Simulation summary

When an interstitial F atom in the subsurface layers of the Co/Si-terminated CoSi(100) slab (1.3 F nm⁻², minimum-energy site for 2.15 Å ≤ depth ≤ 4.3 Å) is calculated with RPBE on rescaled rev-vdW-DF2 geometries (remark: the same calculation in rev-vdW-DF2 missed its lab check on pure metals), the energy relative to adsorbed F is 5.92 eV.

When fluorine interstitial in the subsurface region of ZrSi2(021) (Si-terminated) (axes c < a < b, the most weakly bound atom of an adsorbed layer of 9.8 F atoms/nm² (6 per cell), with the others left on the surface, most stable site 2.58 to 5.16 Å deep) is calculated with RPBE on rescaled rev-vdW-DF2 geometries (remark: the same calculation in rev-vdW-DF2 missed its lab check on pure metals), the energy relative to adsorbed F is 2.99 eV.